With r2SCAN, we obtain for a-In-Ga-O (In:Ga = 2:1) containing an O_i defect (defect charge state -1, O forming bonds of 1.94 Å with Ga and of 2.36 and 2.45 Å with In) (remark: a learned potential made the glass) a Bader charge of that O of -0.92 e.